Computed values

DFT (PBE) gives LuFe2O4 in C2/m (+2% biaxial strain in the (001) plane, other dimensions held) a highest spin moment of any atom of 3.624 Bohr magnetons, a ΔE vs. the undeformed cell of 10.05 meV/atom and an average in-plane stress (σ$_{xx}$ + σ$_{yy}$)/2 (tensile > 0) of 6.580 GPa.
PBE+U gives Cd$_{4}$Fe$_{6}$MoO$_{16}$ in C2 a highest spin moment of any atom of 4.230 Bohr magnetons.